First-principles data

- amorphous In-Zn mixed oxide with a molar In-to-Zn ratio of 5:1, Zn atom (bonded to 5 O; 3.96 Å from the defect) at an O vacancy holding two H (charge +2; as one H on metal and a hydroxyl; the missing O was bonded to 3 In; nearest metals In at 2.0 Å, In at 2.1 Å, In at 2.3 Å, Zn at 3.4 Å and In at 3.6 Å): r²SCAN (remark: such values missed their lab check; a learned potential made the glass; the sign means little, as η is near 1) quadrupole coupling C_Q of ⁶⁷Zn 20.1 MHz, field-gradient asymmetry η 0.96
- amorphous In-Zn mixed oxide with a molar In-to-Zn ratio of 1:2, Zn atom (bonded to 4 O; 2.38 Å from the defect) at an O vacancy (charge 0; the missing O was bonded to 4 Zn; nearest metals Zn at 1.6 Å, Zn at 1.7 Å, Zn at 1.8 Å, Zn at 2.4 Å and Zn at 3.4 Å): r²SCAN (remark: such values missed their lab check; a learned potential made the glass) quadrupole coupling C_Q of ⁶⁷Zn -18.8 MHz, field-gradient asymmetry η 0.69
- amorphous Ga-Zn mixed oxide with a molar Ga-to-Zn ratio of 2:1, Zn atom (bonded to 4 O at 1.93 to 2.05 Å), defect-free, melt-quenched sample 6: r²SCAN (remark: such values missed their lab check; a learned potential made the glass) quadrupole coupling C_Q of ⁶⁷Zn 31.9 MHz, field-gradient asymmetry η 0.20
- amorphous In-Zn oxide (In:Zn = 2:1), Zn atom (bonded to 4 O at 1.93 to 2.08 Å), defect-free, quenched sample 5: r²SCAN (remark: such values missed their lab check; a learned potential made the glass) quadrupole coupling C_Q of ⁶⁷Zn 20.3 MHz, field-gradient asymmetry η 0.85
- amorphous In-Zn mixed oxide with a molar In-to-Zn ratio of 1:1, Zn atom (bonded to 5 O; 2.54 Å from the defect) at interstitial H (charge +1; as a hydroxyl; nearest metals Zn at 2.5 Å, Zn at 2.5 Å, Zn at 2.5 Å, In at 2.7 Å and In at 2.8 Å): HSE06 on r²SCAN geometries (remark: such values missed their lab check; a learned potential made the glass; includes a lasting rearrangement of the glass) quadrupole coupling C_Q of ⁶⁷Zn -22.6 MHz
- amorphous phase of In-Ga-Zn-O with 5:1:6 cation stoichiometry, Zn atom (bonded to 4 O; 2.46 Å from the defect) at interstitial H (charge -1; as a hydroxyl; nearest metals Zn at 2.5 Å, Zn at 2.6 Å, Ga at 2.7 Å, In at 2.7 Å and In at 2.8 Å): HSE06 on r²SCAN geometries (remark: such values missed their lab check; a learned potential made the glass; it may ionize in a larger cell; metals trap two of the electrons, and in HSE06 such forms are almost never as stable as charge +1; includes a lasting rearrangement of the glass) quadrupole coupling C_Q of ⁶⁷Zn 30.1 MHz
- amorphous InGaZnO₄ with a low mass density of 4.75 g cm⁻³, Zn atom (neighbours O at 1.86, 1.93 and 1.96 Å; nearest metal In at 2.98 Å; 3.28 Å from the defect) at interstitial H (charge +1; as a hydroxyl; nearest metals Ga at 2.4 Å, Zn at 2.6 Å, In at 2.7 Å, Ga at 3.2 Å and Zn at 3.3 Å): r²SCAN (remark: such values missed their lab check; a learned potential made the glass; includes a lasting rearrangement of the glass) quadrupole coupling C_Q of ⁶⁷Zn 47.0 MHz, field-gradient asymmetry η 0.51
- amorphous Ga-Zn mixed oxide with a molar Ga-to-Zn ratio of 1:2, Zn atom (bonded to 5 O; to 4 O without the defect; 3.50 Å from the defect) at an O vacancy holding one H (charge -1; as H on metal; the missing O was bonded to 1 Ga and 3 Zn; nearest metals Ga at 1.8 Å, Zn at 2.1 Å, Zn at 2.2 Å, Zn at 2.8 Å and Zn at 3.2 Å): LAK on r²SCAN geometries (remark: such values missed their lab check; a learned potential made the glass; metals trap two of the electrons, and in HSE06 such forms are almost never as stable as charge +1) quadrupole coupling C_Q of ⁶⁷Zn -17.9 MHz
- amorphous phase of In-Ga-Zn-O with 1:1:4 cation stoichiometry, Zn atom (bonded to 4 O at 1.99 to 2.06 Å), defect-free, melt-quenched sample 6: HSE06 on r²SCAN geometries (remark: such values missed their lab check; a learned potential made the glass) quadrupole coupling C_Q of ⁶⁷Zn -15.6 MHz
- amorphous In-Zn mixed oxide with a molar In-to-Zn ratio of 1:5, Zn atom (bonded to 5 O; to 4 O without the defect; 2.47 Å from the defect) at interstitial H (charge -1; as a hydroxyl; nearest metals Zn at 2.2 Å, Zn at 2.3 Å, Zn at 2.4 Å, Zn at 2.4 Å and Zn at 2.5 Å): HSE06 on r²SCAN geometries (remark: such values missed their lab check; a learned potential made the glass; metals trap two of the electrons, and in HSE06 such forms are almost never as stable as charge +1; includes a lasting rearrangement of the glass) quadrupole coupling C_Q of ⁶⁷Zn 18.0 MHz
- amorphous phase of In-Ga-Zn-O with 2:1:2 cation stoichiometry, Zn atom (bonded to 4 O; to 5 O without the defect; 3.37 Å from the defect) at an O vacancy (charge +2; the missing O was bonded to 2 In, 1 Ga and 1 Zn; nearest metals Ga at 1.6 Å, Zn at 2.1 Å, In at 2.6 Å, In at 2.8 Å and Zn at 3.4 Å): HSE06 on r²SCAN geometries (remark: such values missed their lab check; a learned potential made the glass) quadrupole coupling C_Q of ⁶⁷Zn 29.0 MHz
- amorphous In-Zn mixed oxide with a molar In-to-Zn ratio of 1:3, Zn atom (bonded to 4 O; 2.92 Å from the defect) at interstitial H (charge -1; as a hydroxyl; nearest metals Zn at 2.5 Å, Zn at 2.6 Å, Zn at 2.7 Å, Zn at 2.7 Å and In at 2.9 Å): r²SCAN (remark: such values missed their lab check; a learned potential made the glass; it may ionize in a larger cell; metals trap two of the electrons, and in HSE06 such forms are almost never as stable as charge +1; includes a lasting rearrangement of the glass; the sign means little, as η is near 1) quadrupole coupling C_Q of ⁶⁷Zn 22.5 MHz, field-gradient asymmetry η 0.95
- amorphous phase of In-Ga-Zn-O with 2:1:1 cation stoichiometry, Zn atom (bonded to 3 O; to 4 O without the defect; 3.50 Å from the defect) at an O vacancy with one H 2.1 Å away (charge -1; as H on metal; the missing O was bonded to 2 In and 1 Ga; the metals nearest to the vacant site are Ga at 1.5 Å, In at 1.7 Å, In at 2.3 Å, Ga at 3.8 Å and In at 3.9 Å): HSE06 on r²SCAN geometries (remark: such values missed their lab check; a learned potential made the glass; metals trap two of the electrons, and in HSE06 such forms are almost never as stable as charge +1) quadrupole coupling C_Q of ⁶⁷Zn 49.0 MHz
- amorphous phase of In-Ga-Zn-O with 1:3:6 cation stoichiometry, Zn atom (bonded to 5 O at 1.96 to 2.33 Å), defect-free, melt-quenched sample 5: r²SCAN (remark: such values missed their lab check; a learned potential made the glass) quadrupole coupling C_Q of ⁶⁷Zn 11.7 MHz, field-gradient asymmetry η 0.32
- amorphous phase of In-Ga-Zn-O with 5:1:3 cation stoichiometry, Zn atom (bonded to 4 O; 2.02 Å from the defect) at an O vacancy (charge +2; the missing O was bonded to 2 In and 2 Zn; nearest metals Zn at 1.8 Å, Zn at 2.0 Å, In at 2.4 Å, In at 2.4 Å and Ga at 3.1 Å): r²SCAN (remark: such values missed their lab check; a learned potential made the glass; includes a lasting rearrangement of the glass; the sign means little, as η is near 1) quadrupole coupling C_Q of ⁶⁷Zn 15.0 MHz, field-gradient asymmetry η 0.91
- amorphous In-Ga-Zn oxide (In:Ga:Zn = 1:1:2), Zn atom (bonded to 4 O; 3.99 Å from the defect) (the lower in coupling of 2 such) at interstitial H (charge -1; as H on metal; nearest metals Ga at 1.6 Å, In at 2.2 Å, Zn at 2.6 Å, Zn at 2.7 Å and Ga at 3.6 Å): LAK on r²SCAN geometries (remark: such values missed their lab check; a learned potential made the glass; usually not the lowest form at this charge; includes a lasting rearrangement of the glass) quadrupole coupling C_Q of ⁶⁷Zn -20.1 MHz